Formula  System  Method  tr(ε^S)/3 (static, relative)  Lowest principal clamped static permittivity ε^S  Intermediate principal static dielectric constant at constant strain  Largest principal low-frequency dielectric constant, clamped (fixed strain)
monoclinic (P21/c) HfO2 with Yb on 18.8% of the cation sites and compensating vacancies on 4.69% of the O sites  stress-free, one quasi-random Hf26Yb6O61 cell  r²SCAN+rVV10  16.4  14.6  16.8  17.8